Q: What does PET-MAD-S 1.6 (machine-learned potential) give for ordered Hf0.5Ti0.5Al2 (F-43m) (remark: without LO-TO splitting)?
A: The highest phonon wavenumber at q = 0 (without LO–TO splitting) is 531 1/cm.

Q: What does DFT-r2SCAN give for Al4BSb5 (R3m) (remark: without LO-TO splitting)?
A: The highest phonon wavenumber at q = 0 (without LO–TO splitting) is 542 1/cm.

Q: What does DFT-r2SCAN give for Zr2NbIr2 (Immm) (on the lattice of Zr2NbCo2) (remark: without LO-TO splitting)?
A: The highest phonon wavenumber at q = 0 (without LO–TO splitting) is 326 1/cm.

Task: estimate the PET-OMAD-S (machine-learned potential) result for AgTaCl6 (R-3) (under 1 GPa) (remark: without LO-TO splitting).
Answer: highest phonon wavenumber at q = 0 (without LO–TO splitting) 371 1/cm